First-principles data

Cr3 Mn3 O8 [C2/m], neutral $\mathrm{V_{Cr}}$ defect (site 2 of 2), supercell size: 28 atoms by DFT (r2SCAN) (remark: not the ground state) => average outward movement of the atoms coordinating the defect site 0.193 angstrom, largest displacement magnitude among host-lattice atoms 0.295 angstrom
MnCl2Br2 [P-1], neutral Cl vacancy, 30-atom cell by rVV10 => average outward movement of the atoms coordinating the defect site 0.207 angstrom, largest displacement magnitude among host-lattice atoms 0.566 angstrom
Mg1 S1 Te3 Zn3 [Amm2], neutral $\mathrm{V_{Mg}}$ defect, supercell size: 32 atoms by DFT (r2SCAN) => average outward movement of the atoms coordinating the defect site -0.306 angstrom, largest displacement magnitude among host-lattice atoms 0.342 angstrom
Hf1 N4 Y2 Zr1 [P2/m], neutral $\mathrm{V_{Y}}$ defect (site 1 of 2), supercell size: 64 atoms by DFT (r2SCAN) => average outward movement of the atoms coordinating the defect site 0.080 angstrom, largest displacement magnitude among host-lattice atoms 0.092 angstrom
Al2 As5 Ga6 P3 [Pm], neutral $\mathrm{P_{As}}$ defect (site 2 of 5), supercell size: 32 atoms by DFT (r2SCAN) => average outward movement of the atoms coordinating the defect site -0.057 angstrom, largest displacement magnitude among host-lattice atoms 0.059 angstrom
In4 Mn1 S8 Sn1 [R3m], neutral $\mathrm{V_{S}}$ defect (next to 4 In), supercell size: 28 atoms by DFT (PBEsol) (remark: not the ground state) => average outward movement of the atoms coordinating the defect site -0.177 angstrom, largest displacement magnitude among host-lattice atoms 0.960 angstrom
La6Rh2CoPt [R3], neutral Co-on-Rh antisite (next to 6 La and 1 Pt), 30-atom cell by DFT (r2SCAN) => average outward movement of the atoms coordinating the defect site -0.056 angstrom, largest displacement magnitude among host-lattice atoms 0.073 angstrom
UFeGa5 [P4/mmm], neutral Ga vacancy (12-fold site), 28-atom cell by DFT (PBEsol) => average outward movement of the atoms coordinating the defect site -0.026 angstrom, largest displacement magnitude among host-lattice atoms 0.047 angstrom